Computed values

LiPt (space group P-6m2)
functional: r²SCAN
daylight through a 10 nm film: 41 %

I-42d MgGeP2(101) on I-42d MgGeAs2(101), fit 2
functional: r2SCAN+rVV10
remark: this method missed its lab check
valence offset (film less substrate): -0.51 eV
conduction offset (film less substrate): -0.04 eV

Y5Ir2Ge (space group I4/mcm)
functional: r²SCAN
field gradient Vzz (Ir): -18.3 ×10²¹ V/m²
field gradient's asymmetry (Ir): 0.44
quadrupole coupling size (Ir): 361 MHz
highest NQR line (Ir): 186 MHz

tetragonal PdPt$_{2}$Rh (space group P4/mmm)
functional: r²SCAN
field gradient Vzz (Pt): -1.16 ×10²¹ V/m²
field gradient's asymmetry (Pt): 0.46